Simulation summary

DFT-PBEsol predicts that the band of the Si-O stretch of OH bonded to Si (mixed with the motion of the slab's own bonds; 4 modes per cell) at the reacting site after the step B-O-H* + HfCl4 → B-O-HfCl3* + HCl (earlier: BCl3 binds at O-H and loses Cl as HCl, then H2O replaces the grafted group's Cl with OH, releasing HCl (twice)) on hydroxylated (101) face of α-cristobalite SiO₂ with 4.9 OH nm⁻² present as single silanols (slab model with a cell area of 1.6 nm²) (remark: such values missed their lab check in r2SCAN+rVV10; the product may have lower forms) has an intensity-weighted centroid of the harmonic frequencies of 947 1/cm.